When a surface Ru atom (bonded to 9 Ru, and to Cl of the adsorbate; level with the adsorbate-free surface's top heavy atom; one of 6 alike) beside the adsorbed product of the step TiCl3* → TiCl2* + Cl* (earlier: TiCl4 dissociates at its bond to Cl) on clean Ru(0001) (θ = 0.99 nm⁻²) is calculated with r2SCAN on r2SCAN+rVV10 geometries (remark: the product may have lower forms), the initial-state Bader charge of Ru (no core hole) is 0.10 e, the Bader charge of Ru with the core hole (hole charge included) is -0.19 e and the difference between the highest and lowest initial-state Ru 3d5/2 shifts of like atoms is 0.08 eV.